First-principles data

- trigonal B<sub>6</sub>In<sub>5</sub>O<sub>18</sub>Y in P-3: DFT-r2SCAN modulus of elasticity in shear 73 GPa, modulus of elasticity in tension 192 GPa